* gallium(III) phosphide (No. 216), substitutional Mn solute on the Ga site at a coherent (111) twin boundary, a rotation twin, charge -1: DFT (r2SCAN) Bader charge of Mn (on the site nearest the fault plane) 1.01 e, distance from Mn to its nearest atom (on the site nearest the fault plane) 2.402 Å, Bader charge of Mn (far from the fault) 1.01 e, distance from Mn to its nearest atom (far from the fault) 2.397 Å
* one Mn atom on free-standing monolayer 1H-WS2 with two S vacancies, one in each face and as close as they can be, where it lands: r2SCAN+rVV10 Bader charge of Mn 0.62 e, Hirshfeld moment of Mn 3.83 μB, net spin moment 3 μB, shortest Mn-W distance 2.60 Å
* one Mn atom on ideal, vacancy-free freestanding monolayer graphene, where it lands: r2SCAN+rVV10 Bader charge of Mn 0.65 e, shortest Mn-C distance 2.49 Å
* indium(III) nitride (No. 186), Mn substituting for In at the I2 intrinsic stacking fault on (0001), charge -1: DFT (r2SCAN) Bader charge of Mn (on the site nearest the fault plane) 1.38 e, distance from Mn to its nearest atom (on the site nearest the fault plane) 2.081 Å, Bader charge of Mn (far from the fault) 1.39 e, distance from Mn to its nearest atom (far from the fault) 2.069 Å
* GaN (P63mc), Mn on Ga's site at the prismatic stacking fault on (11-20), with a shift of 1/2[1-101], charge -1: DFT (r2SCAN) Bader charge of Mn (on the site nearest the fault plane) 1.29 e, distance from Mn to its nearest atom (on the site nearest the fault plane) 2.018 Å, Bader charge of Mn (far from the fault) 1.31 e, distance from Mn to its nearest atom (far from the fault) 2.065 Å
* tungsten mononitride (No. 221), point defect Mn_{N}: DFT (r2SCAN) Bader charge of Mn 0.86 e, magnetic moment of Mn 1.47 μB, relaxation volume 3.9 Å³, shortest Mn-N distance 2.00 Å
* TiAlN₂ (No. 141), diffusion of N-site Mn via N vacancies, an ordered alloy: DFT (r2SCAN) Bader charge of Mn (in the lowest state) -1.93 e, magnetic moment of Mn (in the lowest state) 0.04 μB, relaxation volume (in the lowest state) 10.6 Å³, shortest Mn-Ti distance (in the lowest state) 2.01 Å, shortest Mn-Al distance (in the lowest state) 2.13 Å, shortest Mn-N distance (in the lowest state) 2.41 Å
* aluminium arsenide (No. 216), Mn_Al at the ISF on the (111) plane, charge -1: DFT (r2SCAN) Bader charge of Mn (on the site nearest the fault plane) 0.97 e, distance from Mn to its nearest atom (on the site nearest the fault plane) 2.516 Å, Bader charge of Mn (far from the fault) 0.96 e, distance from Mn to its nearest atom (far from the fault) 2.509 Å
* Mn adatom on a free-standing 1H-WSe₂ monolayer with two neighbouring V_Se2 column vacancies, top and bottom Se missing in each, where it lands: r2SCAN+rVV10 Bader charge of Mn 0.54 e, Hirshfeld moment of Mn 3.78 μB, net spin moment 3 μB, shortest Mn-W distance 2.56 Å, shortest Mn-Se distance 2.70 Å
* tantalum heminitride (No. 162), diffusion of interstitial Mn: DFT (r2SCAN) Bader charge of Mn (at the transition state) -0.76 e, magnetic moment of Mn (at the transition state) 0.0 μB, relaxation volume (at the transition state) 13.0 Å³, shortest Mn-Ta distance (at the transition state) 2.07 Å
* manganese interstitial in amorphous SiO₂, charge 0, mean over cells: DFT (r2SCAN) (remark: a learned potential made the glass) Bader charge of Mn (at the start of migration) 1.30 e, net spin moment (at the start of migration) 5 μB, distance from Mn to its nearest atom (at the start of migration) 1.88 Å, strain energy of the glass (at the start of migration) 7.04 eV